Computed values

compound & symmetry & functional & formation energy per atom [eV/atom] \\
\hline
ordered NiGe0.5Si0.5 & P21/m, no. 11 & PBE & -0.4 \\